Simulation summary

[RPBE] Zn at the Σ17 (410)[001] symmetric tilt grain boundary in fcc Cu, one solute atom per 0.79 nm² (remark: the same calculation in r2SCAN missed its lab check): E_seg,min (from a bulk Cu substitutional site, negative if bound) = -0.18 eV